Simulation summary

With rev-vdW-DF2, we obtain for the band of the antisymmetric Al-Cl stretch of Cl bonded to Al (mixed with the Al-O stretch of OH bonded to Al and Si; one mode per cell) at the reacting site after the step O-SiMe3* + AlCl3 → O-AlCl2* + SiMe3Cl (earlier: SiMe3(NMe2) binds at O-H and loses NMe2 as HNMe2) on hydroxylated α-cristobalite SiO₂(101) (single silanols, 4.9 OH/nm²) (A_cell = 1.6 nm²) (remark: the product may have lower forms) a mean bond length ⟨r⟩ of the stretching bonds of 2.137 Å.
With ωB97X-D3(BJ), we obtain for the transition state of the gas-phase abstraction Rh(EtCp)(cod) + CH3 → Rh(cyclo[C(CH2CH2)CHCHCHCH])(cod) + CH4 (doublet path; cod: 1,5-cyclooctadiene) a magnitude of the imaginary wavenumber of 1845 cm^-1, a Hirshfeld partial charge summed over the first reactant's atoms of 0.03 e and a fragment spin population of reactant 1 of 0.51.
Calculations on K on Al's site in GaAl7N8 in Cm (an ordered alloy, on the 2a site with 4 N neighbours at a mean 1.90 Å) with r2SCAN meta-GGA (remark: a lower state may be missing) yield an unpaired-electron count n_unp at a net charge of -1 of 1 and an unpaired-electron count n_unp at a net charge of -2 of 0.0.
Calculations on an O atom (bonded to 2 In, 1 Ga and 1 Zn; 3.76 Å from the defect) at interstitial H (charge +1; as a hydroxyl; nearest metals In at 2.4 Å, Zn at 2.6 Å, In at 2.6 Å, In at 2.9 Å and Ga at 3.0 Å) in amorphous oxide with a metal composition of In:Ga:Zn = 3:1:1 with LAK on r²SCAN geometries (remark: such values missed their lab check; a learned potential made the glass) yield a ¹⁷O quadrupole coupling constant (C_Q) of -1.99 MHz.
With r²SCAN+rVV10, we obtain for interstitial H near the interface of amorphous Al2O3 on monolayer WSe2 (0.4 Å into the monolayer WSe2 from interface 2, bonded to 1 O at charge +1, bonded to 1 Al at charge -1) (remark: one site in one model; a metastable level in HSE06; its depth differs with its charge; the same calculation in HSE06 missed its lab check) an E_t − E_V (0/-1, ML WSe₂) of 0.26 eV.
With optB86b-vdW, we obtain for a bilayer of GaSe-type Ga2SSe (Se-Ga-Ga-S from the bottom) on HfS2 in AbC BccB stacking (site order bottom to top, uppercase = anion, coherently strained layers) (remark: not checked against measurements) an E_v vs. top-surface vacuum level of -6.269 eV and a conduction-band minimum (CBM) measured from the upper-surface vacuum level of -5.484 eV.
Calculations on splitting of CHNC(CH₃)NC* into CH₃C(N)NC* + CH* on the mixed aluminum/ruthenium-terminated RuAl(110) surface with optB88-vdW//rev-vdW-DF2 (remark: not checked against measurements) yield a reaction energy for separately adsorbed reactants and products of -0.24 eV.
With r²SCAN+rVV10, we obtain for monoclinic (P21/c) HfO2 with Ca on 6.25% of the cation sites and W on 6.25% of the cation sites (stress-free, one quasi-random Hf28Ca2W2O64 cell) (remark: not checked against measurements) a smallest pseudocubic lattice constant of 5.097 Å, an intermediate pseudocubic lattice parameter of 5.193 Å and a longest pseudocubic lattice parameter of 5.256 Å.
Calculations on a Ti atom (bonded to 5 N at 2.02 to 2.21 Å and 1 H at 2.10 Å; bonded to the added H; in the electrode's outer plane) at H on O's site (2.0 Å into the monoclinic HfO2(010) from the electrode's outer plane) in a stack of MIM structure with a monoclinic HfO₂(010) dielectric, TiN(001) electrodes and 3.7 × 10¹⁴ cm⁻² of excess O with r²SCAN ΔSCF (remark: atoms' shifts narrowly missed their lab check; one small model of the interface) yield a Ti 2p3/2 core-electron binding energy (CEBE) from the Fermi level, with one-line calibration to experiment of 455.27 eV and a Ti 2p binding energy shift with respect to the average peak position within the electrode without the defect of 0.30 eV.
Calculations on the aqueous cleavage of the Si-C bond of Si(OH)₃-C₆H₅ (a cluster model of a low-k film, as made or after a plasma) by HF (explicit solvation by 3 extra waters, 1 molar etchant, direct channel, not via an adduct) with LC-ωPBE-D3(BJ)/SMD//B3LYP-D4 (remark: this method missed its lab check) yield a free energy of activation ΔG_act (25 °C, max. rise from reactants or any prior minimum) of 129.2 kJ mol⁻¹ and a decadic logarithm of the Eyring–Polanyi rate per bond in s⁻¹ at 25 °C with etchant at 1 mol dm⁻³ of -9.8.
With DFT (PBEsol), we obtain for randomly placed Mo atoms on W sites in WC in P-6m2 (2.9 per 100 lattice sites, or 6% of the W sites) a Fermi-level DOS per atom of 0.15 states/(eV atom).
With LC-ωPBE-D3(BJ)/SMD//B3LYP-D4, we obtain for Si–Ge bond cleavage in SiH₂(GeH₃)-GeH₃ (a cluster model of SiGe) by F⁻ in aqueous solution (extra explicit waters: 6, etchant: 1 M, mechanism: associative) (remark: this method missed its lab check; the change with temperature is unreliable; ωB97M-V's barriers for Ge and SiGe are far above those from measured etch rates) a decadic logarithm of the Eyring–Polanyi rate per bond in s⁻¹ at 80 °C with etchant at 1 mol dm⁻³ of -2.2.
Calculations on the reaction Si2H6* → 2 SiH3* on Co/Si-terminated CoSi(100) precovered with 1.9 (Cp) per nm² (lateral cell area: 1.56 nm²) with rev-vdW-DF2 yield a r‡(Si–Si), breaking bond of 3.48 Å, an imaginary frequency of the transition state (magnitude, rigid slab) of 175 cm^-1, a net adsorbate charge at the transition state from Bader analysis of 0.05 e and a zero-point energy contribution to the forward activation barrier of -0.02 eV.
With r2SCAN meta-GGA, we obtain for Cl on the Cu site at the CSL interface between Al-terminated θ-CuAl₂(001) and O-terminated α-quartz SiO₂(0001) (A = 1.08 nm² per solute, coincidence lattice of 3:5 surface meshes, azimuthal rotation 15°, SiO₂ strained by 3.5% and -0.4%) (remark: not checked against measurements; an idealized interface, with no sites tried inside the SiO2; the partner has distorted; a lower structure may exist; the solute relaxes over 1 Å off that site) a segregation energy from its most stable form, off the lattice sites beside an empty Cu site, in bulk CuAl2 (negative if bound) (most stable site) of -3.33 eV.
With DD-r²SCAN, we obtain for Si on B's site next to a vacancy of B in BN in F-43m (in its lowest form at each charge) (remark: not checked against measurements) a (0/1−) acceptor level above the valence band of 2.52 eV, a pressure coefficient of the (0/-1) charge transition level with respect to the valence band edge of 2 meV/GPa and a ∂(E_CBM − ε(0/-1))/∂P of 1 meV/GPa.
With ωB97X-D3(BJ), we obtain for the TS for gas-phase protolytic ligand exchange between AlH(CH₃)₂ and (CH₃)₃CNH₂ forming Al((CH₃)₃CNH)(CH₃)₂ with release of H₂ (singlet PES) a breaking Al–H bond length of 1.85 Å, a Mayer bond order of the scissile aluminum–hydrogen bond of 0.44, a breaking H–N bond length of 1.42 Å, a Mayer bond order of the scissile hydrogen–nitrogen bond of 0.26, a length of the forming Al–N bond of 1.91 Å and a BO_Mayer(Al–N) of the forming bond of 0.75.
With DD-PBE0 on HSE06 geometries, we obtain for Se on Si's site next to Te on Si's site in diamond cubic Si in Fd-3m (charge +1, spin 1/2, about C3v symmetry, nucleus: Te with 3 Si at 2.57 Å, part of the defect, 4.08 Å from the atom with the most spin) (remark: probably depends on the cell's size; sensitive to the k-mesh; the isotropic part lacks core polarization) a ¹²⁵Te isotropic hyperfine parameter a of -460 MHz and an anisotropic ¹²⁵Te hyperfine constant b (A∥ = a + 2b) of -4.68 MHz.
Calculations on Ag_Sb in stibnite antimony trisulfide (Wyckoff position 4c, coordinated by 6 S at an average distance of 2.84 Å) with r²SCAN+rVV10 with HSE06 band edges (remark: a lower state may be missing; less sure for a partly filled d or f shell; a charge may not be stable) yield a (2−/4−) transition level above the valence band of 1.64 eV and a (2−/4−) transition level below the conduction band of 0.19 eV.
Calculations on an N atom (bonded to 2 C and Zr) of intact adsorbed ZrCp(NMe2)3 on clean monoclinic HfO₂(-111) slab (areal coverage of 0.76 per square nanometer) with r²SCAN+rVV10 yield a shortest N–C bond of 1.44 Å, a length of the longest nitrogen–carbon bond of 1.45 Å, a bonded N–Zr distance of 2.13 Å and a height h above the top non-H atom of the adsorbate-free slab of 2.5 Å.
With RPBE//rev-vdW-DF2, we obtain for the reaction SiH3CH3* → SiH2CH3* + H* on Ni/Si-terminated NiSi(111) precovered with 1.9 acac per nm² (1.54 nm² cell, acac: acetylacetonate) (remark: the clean surface's cell may differ in width; it binds differently on the clean surface) a ΔE_a,app (covered − clean), with gas-phase reference states of 0.23 eV.
With r²SCAN+rVV10, we obtain for AlN:In,Lu (8.33 and 8.33 cat%, respectively), layered hexagonal structure with the layers fixed flat (zero external stress, random alloy modelled by one Al₄₀In₄Lu₄N₄₈ SQS) (remark: not checked against measurements) an E − E_wz of 252.8 meV per formula unit.
With r²SCAN+rVV10, we obtain for the etch step (*N)2(*NH)TiF + HCl(g) → (*N)2TiClF···*NH2 (HCl adding across the Ti-N back bond (to *NH); Ti in place of the reacting Si atom) on β-Si₃N₄(0001) slab capped with 6.0 NH₂/nm² and 6.0 NH/nm² (1.50 nm² slab model) (remark: charges from the smooth valence density) a total Bader charge of the atoms that came from the gas (after the step, with any gaseous product gone) of -0.23 e.
With ωB97X-D3(BJ), we obtain for the TS for gas-phase protolytic ligand exchange between RuF₅ and (CH₃)₃CNH₂ forming Ru((CH₃)₃CNH)F₄ with release of HF (reaction path with spin multiplicity 2) (remark: spin-contaminated) a magnitude of the imaginary wavenumber of 571 cm^-1, a Hirshfeld partial charge summed over the first reactant's atoms of -0.22 e and a fragment spin population of reactant 1 of 1.03.
With r2SCAN meta-GGA, we obtain for an interstitial carbon atom paired with a substitutional phosphorus atom on the ruthenium site in ruthenium (Ru) in P6₃/mmc (96-site supercell, pair separation 3.48 Å, 3 common host neighbors, C coordinated by 6 Ru) (remark: not checked against measurements; the interaction reaches far, so further shells and periodic images may matter) an E_b (positive if bound) of 0.089 eV.
Calculations on Cl on O's site next to interstitial H in monoclinic ZrO2 in P21/c (charge +1, spin 1/2, on the O site with 3 Zr at a mean 2.09 Å, about C1 symmetry, nucleus: Zr with 7 O at 2.05 to 2.29 Å, 3.17 Å from the atom with the most spin) with PBEsol on HSE06 geometries (remark: hardly checked against measurements for such a metal; this charge is never the stable one; much of the isotropic part may be the PAW potential's error; the isotropic part is numerically unsure by about 3 MHz; the orbital term is left out, and may be large; the isotropic part lacks core polarization) yield an a_iso(⁹¹Zr) of 17.9 MHz.
Calculations on the CoCl(thf)⁻/CoCl₂(thf) DEA channel (gas phase, Cl atom loss, product anion as loosely associated fragments) (thf: tetrahydrofuran) with B2GP-PLYP-D3(BJ)//ωB97X-D3(BJ) (remark: not checked against measurements) yield a thermodynamic threshold energy at 0 K of 3.66 eV.
With r²SCAN on r²SCAN+rVV10 geometries, we obtain for a surface Ta atom (bonded to 5 N, and to Cl of the adsorbate; 0.6 Å below the adsorbate-free surface's top heavy atom) beside the adsorbed product of the step MoO2Cl2 → MoO2Cl* + Cl* on clean, distorted cubic TaN(100) surface (areal coverage of 0.65 per square nanometer) (remark: the thin slab distorts; the surface is metastable, as it has a lower form; the program warned about the relaxation's electronic state; the product may have lower forms) a net Bader charge of the tantalum atom in the ground state of 2.10 e and a final-state partial charge on Ta from Bader analysis, including the charge of the core hole of 1.58 e.
Calculations on migration of the S atom deeper into Nb at its (110) surface (sulfur coverage 1.6 nm⁻², from the most favorable site on the surface to the most favorable one at most 2.15 Å beneath it) with r²SCAN+rVV10 on rescaled rev-vdW-DF2 geometries (remark: not checked against measurements) yield an energy barrier for the entire pathway, neglecting zero-point vibrational energy of 2.69 eV.
With HSE06 on r²SCAN+rVV10 geometries, we obtain for tin-doped tetragonal-phase ZrO₂ (P42/nmc), doping level 6.25% of cation sites (film constrained in plane to the (111) net of the polar phase, biaxially strained by -2%, own lowest-energy orientation, alloy modeled by one Zr₃₀Sn₂O₆₄ SQS) (remark: not checked against measurements) a highest occupied electronic level measured from that of the polar Pca2_1 film, with energies lined up at the anions of -0.10 eV and a conduction band minimum relative to that of the polar Pca21 film (aligned at the anions) of 0.21 eV.
Calculations on Bi diffusion via vacancies in titanium carbide (TiC) in Fm-3m (substitutional on the C site, paired with V_C) with r2SCAN meta-GGA yield a net atomic charge of Bi from Bader analysis, lowest-energy state of -0.54 e, a local magnetic moment on Bi in the most stable configuration of 0 μ_B, a ΔV_rel (ground state) of 23.6 Å³, a shortest Bi–Ti interatomic distance in the most stable configuration of 2.44 Å and a shortest Bi–C interatomic distance in the most stable configuration of 3.03 Å.
Calculations on an interstitial N2 molecule in amorphous Ga-Zn oxide (Ga:Zn = 5:1) (mean over sites beside voids) with DD-PBE0 + transition-state theory with r²SCAN prefactors (remark: a learned potential made the glass; not checked against measurements; a lower hop is often missed; one hop doesn't show how mobile it is) yield a log10 of the hop frequency (s⁻¹) of N₂ over its lowest migration barrier at 100 °C, q = 0 of -12.3, a log10 of the hop frequency (s⁻¹) of N₂ over its lowest migration barrier at 250 °C, q = 0 of -5.2 and a log10 of the hop frequency (s⁻¹) of N₂ over its lowest migration barrier at 400 °C, q = 0 of -1.3.
Calculations on the 6-cation-layer free-standing (10-10) slab of hexagonal wurtzite ZnO (P63mc) ((2×1) surface supercell, unpassivated, 2 N_O + 1 V_O per 34 Å², dopants in the subsurface (second) cation layer) with r²SCAN on r²SCAN+rVV10 geometries (remark: the same calculation in r2SCAN+rVV10 missed its lab check; unsure, as the film's gap is nearly or fully closed in r2SCAN+rVV10 with the dopants in the middle) yield a dopant segregation energy with respect to the film centre (negative if favourable) of -0.229 eV per N.